DFT results

[DFT-PBEsol] YScPd2Ga2 (#164): volume = 18.1 Å³/atom
[r2SCAN+rVV10] Ta2CrC3 (#164): density of states within about 0.4 eV of the Fermi level = 0.286 states/eV per atom, spin polarisation near the Fermi level = 10.69 %, largest spin moment on one atom = 2.319 μB
[PET-OMat-S (machine-learned potential)] CaInAlS4 (#63), Ca_In^{×}, relative to the pure elements, supercell of 28 atoms (remark: doubtful): defect formation energy = -1.60 eV
[v2-sregTM] Pd8SbP2 (#12), (100)-oriented surface, 10.6 Å thick layer: work function = 4.72 eV
[PBEsol+DMFT] MoSTe (P3m1), P substituting for S (site 1 of 3), 1 in 12: largest lasting moment of a d shell in the paramagnet = 0.033 μB, largest instantaneous moment of a d shell = 1.772 μB
[DFT-PBEsol] HfVAu4 (#123), (101)-oriented surface, 12.8 Å thick layer: net moment = 0.34 μB/atom
[DFT (r2SCAN)] LiNbO2 (P63/mmc), Pd substituting for Nb, 1 in 8: lattice constant a = 2.925 Å, lattice constant c = 10.43 Å, mean distance from the doped site to its 6 nearest neighbours = 2.328 Å, change in volume per atom = 1.392 %
[hybrid DFT (HSE06)] GaAl2P3 (#157): volume = 20.5 Å³/atom
[rMS-RPBEl] PdPtGe (#119), (100)-oriented surface, 9.9 Å thick layer: density of states within about 0.2 eV of the Fermi level = 0.457 states/eV per atom
[AM05] Zn2InAl2, (100) film, about 10 Å thick (on the ordered crystal's own axes), with Tl for the outermost In: calculated band gap = 0.00 eV
[r2SCAN+rVV10+SOC] Ag7Sn (Fm-3m), neutral Sn vacancy, 32-atom cell: density of states within about 0.4 eV of the Fermi level = 0.277 states/eV per atom
[DFT (r2SCAN)] TiCo5Al4 (#123) (remark: doubtful): bulk modulus = 177 GPa
[DFT (r2SCAN)] Sr2CuO3 (Immm), Ga substituting for Cu, 1 in 5 (remark: doubtful: the average over energy may be far from the value at the Fermi level itself, and can even change the other way): density of states within about 0.4 eV of the Fermi level = 0.138 states/eV per atom
[DFT (r2SCAN)] germanium carbide (#156), Ga_Ge (site 5 of 5), 1/15 substitution: lattice constant a = 3.231 Å, lattice constant c = 13.24 Å, change in volume per atom = 0.325 %
[DFT (r2SCAN)] V5Au (#65): density of states within about 0.4 eV of the Fermi level = 0.957 states/eV per atom
[hybrid DFT (HSE06)] Sn2Si6C7Ge (#8), V_Si^{×} (site 6 of 6), relative to the pure elements, supercell of 32 atoms (remark: doubtful: it includes the strain energy of another functional's geometry): defect formation energy = 5.92 eV